Task: estimate the HISS result for a V_O complex with 2 N replacing 2 neighboring O, near the a-Al$_2$O$_3$/a-SiO$_2$ interface (in the amorphous Al$_2$O$_3$, 1.2 Å away from interface 1) (remark: one site in one model; includes a wider rearrangement of the stack; the same calculation in HSE06 missed its lab check).
Answer: (+1/0) charge transition level above the VBM of amorphous Al$_2$O$_3$ 2.48 eV